Task: estimate the r2SCAN with semicore states result for an O atom (bonded to 1 In, 1 Ga and 2 Zn at 1.94 to 2.11 Å) in a-InGaZnO (In:Ga:Zn = 1:1:4) (quenched, defect-free, sample ID 1) (remark: such values missed their lab check; a learned potential made the glass).
Answer: quadrupole coupling C_Q of ¹⁷O 2.55 MHz

Q: What does r²SCAN give for wurtzite Al$_{0.67}$Sc$_{0.33}$N alloyed with La at 8.33% of the cation sites ((0001) film, ε$_{xx}$ = ε$_{yy}$ = -3%, single SQS cell (Al$_{28}$Sc$_{16}$La$_4$N$_{48}$), single ferroelectric domain) (remark: not checked against measurements)?
A: The elastic constant C11 is 271 GPa, the elastic constant C12 is 151 GPa, the elastic constant C13 is 119 GPa, the elastic constant C33 is 259 GPa and the elastic constant C44 is 62 GPa.

Task: estimate the rev-vdW-DF2 result for the reaction Ir(EtCp)* → Ir* + (EtCp)* on Ir(111) (remark: this method missed its lab check; the saddle has no imaginary mode on a rigid slab; DFT didn't follow the whole path).
Answer: activation barrier from the adsorbed reactant 1.73 eV

Task: estimate the r2SCAN-D4//ωB97X-D3(BJ) result for the gas-phase dissociative ionization e⁻ + WO2(OH)(OtBu) → WO2(OH)⁺ + OtBu + 2 e⁻ (remark: not checked against measurements).
Answer: thermochemical threshold energy at 0 K 13.85 eV

Q: What does RPBE ΔSCF on r2SCAN+rVV10 geometries give for an F atom (bonded to C; F-C 1.36 Å; one of 4 alike) of intact adsorbed hexafluorobutadiene on adsorbate-free Cu (111) facet (adsorbed at an areal density of 1.14/nm²) (remark: its lab check passed, but had no case like this)?
A: The core-level F 1s binding energy (from the Fermi level, calibrated to one measured line) is 685.83 eV.

Q: What does PBEsol on r2SCAN geometries give for one impact of a neutral 25 eV Ar atom on bare monoclinic HfO2(-111) (incident along the normal, aimed at a point 0.1 Å from the middle of the widest gap between the top atoms, on a line that passes 0.30 Å from O 2.0 Å below the top and 1.78 Å from Hf 1.5 Å below the top, slab at 0 K, at the moment of the greatest force on the projectile) (remark: not checked against measurements; one trajectory, not a mean)?
A: The potential energy (relative to the slab at rest and the projectile far away) is 12.93 eV.

Task: estimate the HSE06 on r2SCAN geometries result for a Zn atom (bonded to 4 O; 3.02 Å from the defect) at interstitial H (charge +1; as a hydroxyl; nearest metals Ga at 2.4 Å, Ga at 2.6 Å, Zn at 2.6 Å, Zn at 2.6 Å and Zn at 2.6 Å) in amorphous Ga-Zn oxide (Ga:Zn = 1:1) (remark: such values missed their lab check; a learned potential made the glass; includes a lasting rearrangement of the glass).
Answer: quadrupole coupling C_Q of ⁶⁷Zn -7.4 MHz

Q: What does HSE give for O$_\text{i}$ migration in AlN (aluminum nitride) (path: the lowest for long-range travel within one plane, charge -2) (remark: not checked against measurements)?
A: The lowest principal value of the saddle's elastic dipole less the ground state's orientation average (positive if it expands the crystal) is -1.7 eV, the middle principal value of the saddle's elastic dipole less the ground state's orientation average (positive if it expands the crystal) is 2.9 eV and the highest principal value of the saddle's elastic dipole less the ground state's orientation average (positive if it expands the crystal) is 9.3 eV.

Q: What does PBEsol ΔSCF on HSE06 geometries give for a Si atom (bonded to 3 O at 1.62 to 1.64 Å and 1 Si at 2.35 Å; 1.3 Å from the defect's centre; 4.7 Å into the amorphous SiO2 from the interface) at an O vacancy (charge 0; 4.0 Å into the amorphous SiO2 from the interface) in a stack of SiO2 on Si3N4 (remark: atoms' shifts narrowly missed their lab check; one small model of the interface; the frozen core made Si's shifts 12% too large in test molecules)?
A: The core-level Si 2p binding-energy shift (relative to the same atom without the defect) is -0.55 eV, the initial-state part of the Si 2p shift (relative to the same atom without the defect) is -0.11 eV and the final-state (screening) part of the Si 2p shift (relative to the same atom without the defect) is -0.44 eV.

Q: What does HSE06 (relaxed in HSE06) give for nitrogen incorporated in place of oxygen in the amorphous InGaZnO$_4$ network (original O-site coordination: 1 Zn + 2 In at 1.96, 2.03 and 2.08 Å, respectively) (remark: a learned potential made the glass; not checked against measurements, and a related check on crystals missed; one site in one model)?
A: The reaction energy of filling the O vacancy (negative if favourable) (from ½N2, charge 0 when empty and -1 when filled, Fermi level at the conduction band minimum) is 1.20 eV and the reaction energy of filling the O vacancy (negative if favourable) (from ½N2, charge +2 when empty and -1 when filled, Fermi level at the conduction band minimum) is 1.01 eV.

Q: What does scalar-relativistic LDA give for a neutral Sc atom interacting with a neutral Re atom in vacuum (lowest electronic state found, relative to the separated-atom limit) (remark: not checked against measurements; lacks spin-orbit coupling, which matters here)?
A: The interaction energy (1 Å apart) is 126.1 eV, the interaction energy (1.1 Å apart) is 74.73 eV, the interaction energy (1.2 Å apart) is 43.30 eV, the interaction energy (1.3 Å apart) is 23.72 eV, the interaction energy (1.4 Å apart) is 11.67 eV and the interaction energy (1.5 Å apart) is 4.521 eV.

Q: What does rev-vdW-DF2 on r2SCAN+rVV10 geometries give for the reaction Si-O + HF → Si-F + H-O of one molecule with one Si-O bond in amorphous SiO$_2$ structure of typical density obtained via bond-switching moves (at one Si–O–Si linkage of 143°, 1.64 Å breaking bond selected for a low-energy final state, target Si bonded to 4 O, leaving O to 2 Si) (remark: the same calculation in r2SCAN+rVV10 missed its lab check on reaction energies; the glass is a bond-switching model)?
A: The reaction energy (from the free gas and the empty glass, negative if favourable) is -1.01 eV.

Q: What does PBE0-D3(BJ)//ωB97X-D3(BJ) give for the gas-phase DEA reaction IrOCl3 + e⁻ → IrCl3⁻ + O (remark: not checked against measurements; a ground state's spin is unsure)?
A: The thermochemical threshold energy at 0 K is 0.49 eV.

Q: What does rev-vdW-DF2 give for the reaction Al(Me-amd)(CH3)* → Al(Me-amd)* + CH3* on Al-terminated θ-CuAl2(001) (Me-amd: N,N'-dimethylacetamidinate) (remark: this method puts whole depositions too far uphill)?
A: The reaction energy (each species adsorbed separately) is 0.40 eV.

Task: estimate the rev-vdW-DF2 result for rhodium cluster (n = 4) on a monolayer WS$_2$ support (most stable configuration found, no reaction with the surface) (remark: the same calculation in r2SCAN+rVV10 missed its lab check).
Answer: binding energy per atom against isolated adatoms (positive if bound) 0.79 eV, energy to detach one atom as an isolated adatom 1.48 eV, energy per atom relative to the bulk metal 2.33 eV, binding energy per atom against free atoms (positive if bound) 3.78 eV and energy to split into adsorbed clusters of 2 and 2 atoms 1.68 eV

Task: estimate the LAK on r2SCAN geometries result for an O atom (bonded to 1 In and 2 Ga; 2.64 Å from the defect) at an O vacancy holding one H (charge -1; as H on metal; the missing O was bonded to 3 In and 1 Ga; nearest metals In at 2.0 Å, Ga at 2.1 Å, In at 2.2 Å, In at 2.4 Å and Ga at 3.2 Å) in indium gallium oxide (amorphous, 1 In per 1 Ga) (remark: such values missed their lab check; a learned potential made the glass; it may ionize in a larger cell; metals trap two of the electrons, and in HSE06 such forms are almost never as stable as charge +1).
Answer: quadrupole coupling C_Q of ¹⁷O 5.06 MHz